Computed values

gaseous BF3(NCMe)⁺, doublet, in loosely held pieces, cation of: (acetonitrile)trifluoroboron / ωB97X-D3(BJ) / minimum B-F distance 1.302 Å / R_B–N 3.266 Å